{"compound": "Sr2LaNbO6", "space_group": "C2/m", "method": "GAM", "mean electronic relative permittivity": 4.620, "long-wavelength refractive index (mean over directions)": 2.149}
{"compound": "Cs3RbLi2P2", "space_group": "Pm", "system": "-1.5% uniaxial strain along [100]", "method": "r2SCAN+D3(BJ)-ATM", "mean electronic relative permittivity": 5.451, "long-wavelength refractive index (mean over directions)": 2.335}
{"compound": "Rb2HfCl2I4", "space_group": "C2/m", "method": "DFT (LDA)", "mean electronic relative permittivity": 3.909, "long-wavelength refractive index (mean over directions)": 1.977}
{"compound": "SrCaHf2O6", "space_group": "Imm2", "method": "r2SCAN+D3(BJ)-ATM", "mean electronic relative permittivity": 4.078, "long-wavelength refractive index (mean over directions)": 2.019}
{"compound": "Ba3SrGe2Te8", "space_group": "Pm", "method": "DFT-r2SCAN", "remark": "doubtful", "mean electronic relative permittivity": 6.960, "long-wavelength refractive index (mean over directions)": 2.638}
{"compound": "ordered Mg0.75Zn0.25S0.5Te0.5", "space_group": "C2", "method": "DFT-PBEsol", "mean electronic relative permittivity": 5.649, "long-wavelength refractive index (mean over directions)": 2.377}
{"compound": "ordered AlP0.2As0.2Sb0.6", "space_group": "Imm2", "system": "P = 3 GPa", "method": "r2SCAN+D3(BJ)", "remark": "doubtful", "mean electronic relative permittivity": 9.226, "long-wavelength refractive index (mean over directions)": 3.037}
{"compound": "Ra2ZrSnO6", "space_group": "Fm-3m", "system": "(001) in-plane biaxial strain of +2%", "method": "r2SCAN+D3(BJ)", "mean electronic relative permittivity": 4.401, "long-wavelength refractive index (mean over directions)": 2.098, "birefringence (extraordinary less ordinary index)": -0.001}
{"compound": "ordered GaP0.75Sb0.25", "space_group": "I-42m", "method": "DFT-PBEsol", "remark": "doubtful", "mean electronic relative permittivity": 12.56, "long-wavelength refractive index (mean over directions)": 3.544}
{"compound": "LiLuC", "space_group": "F-43m", "method": "DFT-PBEsol", "remark": "doubtful", "mean electronic relative permittivity": 12.09, "long-wavelength refractive index (mean over directions)": 3.477}
{"compound": "BaPtSO6", "space_group": "P312", "method": "AM05", "mean electronic relative permittivity": 4.652, "long-wavelength refractive index (mean over directions)": 2.157, "birefringence (extraordinary less ordinary index)": -0.468}
{"compound": "KAuSeS", "space_group": "Pmc2_1", "method": "DFT-PBEsol", "mean electronic relative permittivity": 7.438, "long-wavelength refractive index (mean over directions)": 2.727}
{"compound": "CaBi2S4", "space_group": "C2/m", "method": "DFT-PBEsol", "mean electronic relative permittivity": 7.889, "long-wavelength refractive index (mean over directions)": 2.809}
{"compound": "Rb3BAs2", "space_group": "C2/c", "system": "strained +5.4% in shear between [001] and [010]", "method": "HLE16", "mean electronic relative permittivity": 3.572, "long-wavelength refractive index (mean over directions)": 1.890}
{"compound": "CaRhO6Br", "space_group": "P312", "method": "AM05", "remark": "doubtful", "mean electronic relative permittivity": 13.86, "long-wavelength refractive index (mean over directions)": 3.723}
{"compound": "Sr3Be3SbAs2H3", "space_group": "R3", "method": "DFT-r2SCAN", "mean electronic relative permittivity": 8.032, "long-wavelength refractive index (mean over directions)": 2.834}